{"compound": "Zr4CO", "space_group": "P2/m", "method": "HSE06 hybrid DFT", "Debye temperature from elastic constants [K]": 443.0}
{"compound": "orthorhombic Al1 Ca2 N1 O2", "space_group": "Cmc21", "method": "DFT (PBEsol)", "Debye temperature from elastic constants [K]": 447.6}
{"compound": "NaBaSrO6I", "space_group": "F-43m", "method": "DFT (PBEsol)", "Debye temperature from elastic constants [K]": 401.9}
{"compound": "monoclinic Ga1 N2 Y1", "space_group": "P2/m", "method": "HSE06 hybrid DFT", "Debye temperature from elastic constants [K]": 529.8}
{"compound": "rhombohedral Cs1 I6 K1 La1 Rb1", "space_group": "R3", "method": "DFT (PBEsol)", "Debye temperature from elastic constants [K]": 69.40}
{"compound": "trigonal Al3 Ga1 N6 Sc2", "space_group": "P3m1", "method": "r2SCAN meta-GGA", "Debye temperature from elastic constants [K]": 930.9}
{"compound": "orthorhombic As4 Co2 La2 Ni1 Pt1", "space_group": "C222", "method": "MACE-MPA-0 (machine-learned potential)", "Debye temperature from elastic constants [K]": 241.8}
{"compound": "orthorhombic Al3 As2 Ga1 P2", "space_group": "Pmm2", "method": "PET-OMAD-S (machine-learned potential)", "Debye temperature from elastic constants [K]": 399.3}
{"compound": "BeMg3Se2Te2", "space_group": "Pmm2", "method": "DFT (PBEsol)", "Debye temperature from elastic constants [K]": 228.2}
{"compound": "orthorhombic Cd1 Mg3 O4", "space_group": "Pmmm", "method": "r2SCAN meta-GGA", "Debye temperature from elastic constants [K]": 675.5}
{"compound": "trigonal O6 Sr1 Te1 Zr1", "space_group": "P312", "method": "DFT (PBEsol)", "Debye temperature from elastic constants [K]": 390.6}
{"compound": "AgCuAl", "space_group": "P-6m2", "method": "DFT (PBEsol)", "Debye temperature from elastic constants [K]": 345.5}
{"compound": "tetragonal Ag1 Ba2", "space_group": "I4/mmm", "method": "DFT (PBEsol)", "Debye temperature from elastic constants [K]": 135.4}
{"compound": "Ba2CaSe3", "space_group": "P-3m1", "method": "DFT-LDA", "Debye temperature from elastic constants [K]": 246.5}
{"compound": "tetragonal Ba1 Bi2 Na2 Sr1", "space_group": "P-4m2", "method": "N12", "Debye temperature from elastic constants [K]": 136.3}
{"compound": "tetragonal C2 Ga4 S1 Se1", "space_group": "I-4", "method": "DFT (PBEsol)", "Debye temperature from elastic constants [K]": 450.8}